First-principles data

Within DFT-PBEsol, Pb substituting for Bi (site 2 of 2) in a sheet of Bi2InSbTe6 (on 1 of 4 sublattice sites) (remark: doubtful) is found to have an electron work function of 5.3 eV.